DFT results

Compound  Symmetry  Functional  Remark  Highest zone-center phonon frequency [cm-1]
CaYSi2  Amm2  PBEsol  without LO-TO splitting  368
CaMn3O6  R3  r²SCAN  without LO-TO splitting  670